Calculated properties

r2SCAN+rVV10 run on cubic FeCo (110)/orthorhombic SiB3 (110) junction (remark: this method failed a lab check: work of separation) finished: work of separation = 3.29 J/m²
r2SCAN+rVV10 run on film of Al3Sc (111) on Na2O (111) (remark: this method failed its lab check) finished: work of separation = 0.68 J/m², work of adhesion (at most twice the metal's surface energy) = 0.68 J/m², contact angle = 123 degrees
r2SCAN+rVV10 run on cubic Ar (111)/rhombohedral AlF3 (0001) junction finished: work of separation = 0.05 J/m², shortest distance across = 3.09 Å, interface dipole = -0.01 eV
r2SCAN+rVV10 run on hexagonal HfB2 (10-11)/tetragonal HfO2 (100) junction (remark: this method failed a lab check: work of separation) finished: work of separation = 2.00 J/m²
r2SCAN+rVV10 run on cubic MgS (100)/rhombohedral Ba2NF (10-14) junction finished: work of separation = 0.71 J/m², shortest distance across = 2.04 Å, interface dipole = 1.50 eV
r2SCAN+rVV10 run on P63/mmc CuS(0001) on Fm-3m ZrN(100) finished: work of separation = 2.22 J/m², shortest distance across = 2.13 Å, contact potential = 3.52 eV
r2SCAN+rVV10 run on cubic Fe (110)/rhombohedral KPrS2 (10-14) junction (remark: this method failed a lab check: work of separation) finished: work of separation = 1.43 J/m²
r2SCAN+rVV10 run on Pm-3n V3Sb(100) on Fm-3m CdO(100) (remark: this method failed a lab check: work of separation) finished: work of separation = 2.70 J/m²